Calculated properties

Q: What does DFT-PBEsol give for a neutral Te vacancy (site 5 of 9) in a sheet of Bi5SbTe9 (30-atom cell)?
A: The ionization potential is 4.86 eV.